palladium diffusion along the Σ5 (210)[001] symmetric tilt grain boundary in fcc rhodium was studied in r2SCAN (remark: this method missed its lab check), where its energy of the substitutional Pd above the most stable state of Pd there equals 0.00 eV, its energy of the pair of substitutional Pd and a vacancy on Rh sites above the most stable state of Pd there equals 1.20 eV and its energy of the Pd interstitial or interstitialcy above the most stable state of Pd there equals 1.15 eV.